First-principles data

We ran DFT-LDA on neutral O_i in sodium orthotitanate in P-1, no. 2 (pure-element reservoirs, 36-atom supercell) (remark: doubtful: it includes the strain energy of another functional's geometry) and found that its defect formation energy is -0.15 eV.
When a neutral Sb vacancy (site 1 of 3) in Sr2AgCu3Sb4 in P-4m2 (30-atom cell, from the pure elements) is calculated with r²SCAN, the defect formation energy is 0.51 eV.